First-principles data

formula	symmetry	case	theory	remark	result
4H-SiC(0001) surface with each topmost Si atom capped by one H atom	-	C atom (in CHF2; bonded to H and 2 F, and to Si of the surface) of reacted CF2 (turned into CHF2 (with H from the slab, on Si)), adsorption density 1.02 nm⁻²	HSE06 ΔSCF on r2SCAN+rVV10 geometries	not checked against measurements; other products may be lower	C 1s CLS relative to C coordinated to 2 F in an isolated CF2 molecule -5.03 eV
β-Si3N4(10-10) slab carrying 4.5 NH2 and 4.5 NH per square nanometer	-	recoil ejection of H from the surface, H knocked outward at 0° to the surface normal, no atom higher, 1 H-N bond to the substrate, 1.32 nm² supercell at 0 K	r2SCAN molecular dynamics	not checked against measurements; from the kinematics of one elastic head-on hit from behind, so not a sputtering threshold	lowest helium ion kinetic energy that can impart the threshold recoil 8.37 eV; lowest neon ion kinetic energy that can impart the threshold recoil 29.7 eV; lowest argon ion kinetic energy that can impart the threshold recoil 56.0 eV; lowest krypton ion kinetic energy that can impart the threshold recoil 115 eV; lowest xenon ion kinetic energy that can impart the threshold recoil 178 eV; threshold electron energy for knock-on ejection 2.47 keV
alpha-SnO	P4/nmm	La on Sn's site	hybrid DFT (HSE06)	-	nearest-neighbour distance d_NN of La (neighbour: O), charge +1 2.33 Å; magnitude of the La displacement from its lattice site for defect charge +1 0.08 Å
gas-phase reaction GaH2(SH) → GaH + H2S	-	-	ωB97M(2)//PBE0-D3(BJ)	not checked against measurements	ΔH(298 K) of reaction 158.8 kJ mol⁻¹
gas-phase reaction [Sc(OMe)3]2 → 2 Sc(OMe)3	-	-	a collision-limit estimate on PBE0-D3(BJ)	not checked against measurements	upper bound on log10(k∞/s⁻¹) at 200 °C -6.7; upper bound on log10(k∞/s⁻¹) at 300 °C -1.9; upper bound on log10(k∞/s⁻¹) at 400 °C 1.4
a regular In-O bond near the interface of amorphous Al2O3 on amorphous InGaZnO4	-	3.3 Å into the amorphous InGaZnO4 from interface 2, total charge 0, reaction: In-O + H2O → In-OH + H-O	RPBE	one path at one site in one model; may include a change elsewhere in the stack; the products have a lower arrangement; not checked against measurements	reverse activation energy 0.00 eV; energy of the final state relative to the initial state 0.61 eV
clean (110)-oriented RuAl surface	-	C atom (in C2H6FSi; bonded to 3 H and Si; one of 2 alike) of reacted SiMe3F (split into C2H6FSi (on Ru) and CH3 (on Ru)), adsorption density 1.00 nm⁻²	PBEsol ΔSCF on r2SCAN+rVV10 geometries	its lab check passed, but had no case like this; other products may be lower	binding energy E_b of the carbon 1s level with respect to the Fermi energy after calibration to one experimental line 283.72 eV
aqueous cleavage of the As-O bond of As(OH)2-OAs(OH)2 (a cluster model of the native oxide of a III-V compound of As) by water	-	microsolvated by 3 additional waters, in pure water, associative channel	LC-ωPBE-D3(BJ)/SMD//B3LYP-D4	this method missed its lab check; no saddle was found, so a constrained structure stands in for it; in ωB97M-V/SMD it lies below a neighboring minimum, so is no barrier from that side	ΔG of TS2 vs. separated reactants (As–O cleavage, 25 °C) 85.6 kJ mol⁻¹
α-Al2O3	R-3c	Ga substituting for Al (GaAl), ground-state structure at each charge state q	hybrid DFT (HSE06)	not checked against measurements	formation energy change ΔE_form of the defect in charge state 0 for a -1.5% hydrostatic change in cell volume 72 meV; formation energy change ΔE_form of the defect in charge state 0 for a +1.5% hydrostatic change in cell volume -69 meV; formation energy at -2% (001) biaxial strain relative to the unstrained crystal, q = 0 167 meV; formation energy at +2% (001) biaxial strain relative to the unstrained crystal, q = 0 -156 meV; strain-induced shift in formation energy for the lowest-energy defect orientation, uniaxial stress along [100], -1% strain, q = 0 28 meV; strain-induced shift in formation energy for the lowest-energy defect orientation, uniaxial stress along [100], +1% strain, q = 0 -28 meV
step in which adsorbed MoCl4 and adsorbed H react to give adsorbed MoCl3 and adsorbed HCl on Mo(321)	-	-	rev-vdW-DF2	this method missed its lab check; probably too high; only an estimate, as no saddle converged; a reactant or product has no intact minimum	activation energy relative to the separately adsorbed reactants 2.87 eV
gas-phase dissociative ionization e⁻ + Si(iPr)Cl2 → SiCl2⁺ + iPr + 2 e⁻	-	-	ωB97M-V//ωB97X-D3(BJ)	not checked against measurements	thermochemical threshold E_th(0 K) 11.24 eV
(OH + H)/Si(100)-(2×1) with one pair on every dimer and all pairs oriented alike along the row	-	gain peak (mostly the twist of CH2 bonded to C and N) in the infrared difference spectrum (after less before, reacting groups only, field normal to the surface, 20 cm-1 line width) of the step O-H* + Hf(NEtMe)4 → O-Hf(NEtMe)3* + HNEtMe, cell covering 1.2 square nanometres	r2SCAN+rVV10	the product may have lower forms	harmonic frequency 1335 1/cm
SiO2 on strained Si0.75Ge0.25(110), lattice-matched in-plane to Si	-	Si dangling bond (backed by three Si, a centre of the Pb family) near the interface, 0.7 Å into the Si0.75Ge0.25 from interface 2, total charge +1, reaction: Si-H → bare Si + H in a nearby bond	r2SCAN + harmonic transition-state theory	one path at one site in one model; an end point may not be fully relaxed; only H's modes are counted; no tunnelling; the same calculation in HSE06 missed its lab check	kinetic isotope effect on the reverse rate constant, k_H/k_D, at 125 °C 2.0; kinetic isotope effect on the reverse rate constant, k_H/k_D, at 400 °C 1.7
O vacancy in amorphous In–Ga–Zn–O with a cation ratio In:Ga:Zn of 1:2:1	-	171-atom supercell, sample 8, E_F at the CBM, referenced to ½O2	DFT (r2SCAN)	a learned potential made the glass; not checked against measurements	lowest defect formation energy over all sites, charge state 0 2.69 eV
the aqueous cleavage of the Si-Si bond of Si(OH)3-SiH3 (a cluster model of silicon) by water (helped by ethylenediamine)	-	3 further explicit waters, etchant at 1 mol/L, associative path	ωB97M-V/SMD//B3LYP-D4	this method missed its lab check	electronic energy of the fourth saddle point (hydrogen transfer) measured from the separated-reactant limit -41.4 kJ mol⁻¹; electronic energy ΔE of the product complex referenced to the free reactants -162.5 kJ mol⁻¹
GaEt3 adsorbed on hydroxylated wurtzite ZnO(0001), with 5.6 bridging OH per nm²	-	undissociated, 0.92 molecules/nm²	ωB97M-V//r2SCAN+rVV10	not checked against measurements; the slab has an unscreened polarization field; at best metastable, as a reacted form is lower in r2SCAN+rVV10; a bond of the surface opens	E_ads (negative for stable adsorption) -1.83 eV
Ru	P63/mmc	free-standing 1.71 nm thick (0001) film, 8 atomic layers thick, top surface covered by an ordered oxygen overlayer at 7.9 atoms nm⁻²	DFT (r2SCAN)	-	relaxed interlayer spacing d_1,2 (layers numbered from the top) 2.119 Å; relaxed interlayer spacing d_2,3 (layers numbered from the top) 2.152 Å; relaxed interlayer spacing d_3,4 (layers numbered from the top) 2.132 Å
the aqueous cleavage of the Si-O bond of Si(OSiH3)3-OH (a cluster model of SiO2) by H3PO4 with H3O⁺	-	3 further explicit waters, etchant at 1 mol/L, its parts already together, associative path	ωB97M-V/SMD//B3LYP-D4	this method missed its lab check	in vacuo electronic energy contribution to the free energy of activation at 25 °C -57.6 kJ mol⁻¹; implicit-solvent correction to the activation free energy at 25 °C 51.6 kJ mol⁻¹; ZPE correction to the activation free energy at 25 °C 2.2 kJ mol⁻¹; thermal correction to ΔH‡ at 25 °C (ZPE not included) -2.5 kJ mol⁻¹; ΔG‡ − ΔH‡ at 25 °C (entropic term, −TΔS‡) 65.7 kJ mol⁻¹
gas-phase EI fragmentation pathway RuOCl + e⁻ → RuO + Cl⁺ + 2e⁻	-	-	B2GP-PLYP-D3(BJ)//ωB97X-D3(BJ)	not checked against measurements; a ground state's spin is unsure	thermochemical threshold E_th(0 K) 16.47 eV
amorphous InGaZnO4 of low density (4.75 g/cm³)	-	Zn atom (bonded to 4 O; 3.82 Å from the defect) at an O vacancy (charge +2; the missing O was bonded to 2 In, 1 Ga and 1 Zn; nearest metals Ga at 2.1 Å, In at 2.2 Å, In at 2.7 Å, Zn at 2.9 Å and Ga at 3.1 Å)	DFT (r2SCAN)	such values missed their lab check; a learned potential made the glass; includes a lasting rearrangement of the glass; the sign means little, as η is near 1	⁶⁷Zn quadrupole coupling C_Q (eQV_zz/h) 29.9 MHz; EFG tensor asymmetry 0.95
CH2N adsorbed on Si-terminated HfSi(210) (axes b < c < a)	-	-	rev-vdW-DF2	-	smallest bond length between C of the adsorbate and Hf of the surface 2.33 Å; smallest bond length between N of the adsorbate and Si of the surface 1.82 Å; smallest bond length between N of the adsorbate and Hf of the surface 2.15 Å; adsorbate C–H bond length 1.10 Å; adsorbate C–N bond length 1.41 Å
hydroxylated m-ZrO2(-111) with 4.5 bridging OH/nm²	-	reaction Ru(tmm)(CO)3 → Ru(tmm)(CO)2* + CO (Ru(tmm)(CO)3 = tricarbonyl(trimethylenemethane)ruthenium) at a full inhibitor layer of acetic acid (bound by AcOH + OH* → C2H3O2* + H2O; 4.5 per nm²), less one molecule per cell,, cell footprint 1.33 nm²	optB88-vdW//r2SCAN+rVV10	not checked against measurements	final-state energy with products adsorbed, relative to reactants at infinite separation 0.75 eV; overall reaction energy, separated reactants to separated products 1.09 eV
gaseous GeFCl3	-	name: trichlorofluorogermane	binary-encounter-Bethe (BEB) theory on Hartree-Fock orbitals with an ωB97M-V threshold	not checked against measurements	total electron ionization cross section at 200 eV 9.24 Å²; total electron ionization cross section at 500 eV 5.46 Å²; total electron ionization cross section at 1000 eV 3.32 Å²
SiO2 on relaxed Si0.25Ge0.75(001)	-	Ge atom (bonded to 2 Si at 2.38 to 2.40 Å and 2 Ge at 2.44 to 2.46 Å; 2.4 Å into the Si0.25Ge0.75 from the interface) in a stack	r2SCAN ΔSCF on HSE06 geometries	atoms' shifts narrowly missed their lab check; one small model of the interface; the alloy is an ordered stand-in	Ge 2p core-level shift with respect to the mean binding energy in the Si0.25Ge0.75 interior -0.15 eV
wurtzite GaN	P63mc	interstitial H next to interstitial N (H_i–N_i), charge 0, C1 symmetry, local vibrational mode: the 6th highest of 8, mostly of atoms other than the defect's H and N	DFT (r2SCAN)	may lie within the host's longitudinal optical band	modal KE fraction (N neighbour, 1.02 Å from defect H) 0.63; squared amplitude of the normalized mass-weighted eigenvector on a N atom close to the defect 0.13; KE(defect H)/KE(mode) 0.03; squared amplitude of the normalized mass-weighted eigenvector on a Ga atom close to the defect 0.03
MoO3(010) (α phase, bare surface)	-	ligand transfer O* + Hhfac → O-H* + hfac*, which hands hfac to a top Mo atom (originally bonded to 6 O), simulation cell with a 1.29 nm² cross-section parallel to the surface	RPBE//r2SCAN+rVV10	not checked against measurements; the slab may be too thin	adsorption energy before reaction (negative if bound) 0.26 eV
amorphous phase of In-Ga-Zn-O with 2:1:1 cation stoichiometry	-	In atom (bonded to 5 O and 1 H; to 5 O without the defect; 1.96 Å from the defect) at an O vacancy holding one H (charge +1; as H on metal; the missing O was bonded to 3 In and 1 Ga; nearest metals In at 2.0 Å, Ga at 2.0 Å, In at 2.7 Å, In at 3.3 Å and Ga at 3.6 Å)	HSE06 on r2SCAN geometries	such values missed their lab check, which had only other elements; a learned potential made the glass	¹¹⁵In NMR quadrupolar coupling parameter C_Q -229 MHz
amorphous Ga-Zn-O with Ga:Zn = 1:1	-	Ga atom (bonded to 4 O; 3.29 Å from the defect) at an O vacancy holding one H (charge -1; as H on metal; the missing O was bonded to 1 Ga and 3 Zn; nearest metals Ga at 1.5 Å, Zn at 1.7 Å, Zn at 1.8 Å, Zn at 2.0 Å and Ga at 3.3 Å)	DFT (r2SCAN)	not checked against measurements; a learned potential made the glass; metals trap two of the electrons, and in HSE06 such forms are almost never as stable as charge +1; without the cell's charged background, about 0.2 eV higher per unit of positive charge; with the core hole its sign may differ	ΔE_B(Ga 1s, initial state) with respect to the pristine-film Ga average -0.11 eV; initial-state ΔBE(Ga 1s) vs. the same atom without the defect 0.20 eV
Ru2B3	P63/mmc	single-crystalline, specularity parameter p = 0, average over crystal orientations	RPBE + a Boltzmann size-effect model	not checked against measurements; its bulk resistivity comes from a calculation that missed its lab check	295 K resistivity of a square nanowire, 5 nm × 5 nm cross-section 38.9 μΩ·cm; 295 K resistivity of a square nanowire, 10 nm × 10 nm cross-section 22.4 μΩ·cm; 295 K resistivity of a square nanowire, 20 nm × 20 nm cross-section 14.1 μΩ·cm; 295 K resistivity of a square nanowire, 50 nm × 50 nm cross-section 9.07 μΩ·cm
amorphous Ga2O3	-	H atom (neighbours Ga at 1.55 Å (which has 3 O); nearest O at 2.28 and 2.62 Å) at interstitial H (charge -1; as H on metal; nearest metals Ga at 1.6 Å, Ga at 2.4 Å, Ga at 2.6 Å, Ga at 2.9 Å and Ga at 2.9 Å)	HSE06 on r2SCAN geometries	such values missed their lab check, which had only other elements; a learned potential made the glass; the structure isn't a minimum in HSE06; usually not the lowest form at this charge	C_Q (e²qQ/h) of ²H 0.078 MHz; EFG tensor asymmetry 0.09
isolated Co adatom at the B-type step (triangular microfacet) on Cu(111)	-	-	DFT (PBEsol)	-	step-foot site energy referenced to the terrace -0.846 eV
Na atom inserted into amorphous SiOCN containing 11% H	-	in charge state +1, mean value across supercells	RPA on r2SCAN's orbitals	not checked against measurements; the glass is a bond-switching model; from 1 of 3 cells	change from r2SCAN in the barrier to migrate 10 Å from the lowest site 0.01 eV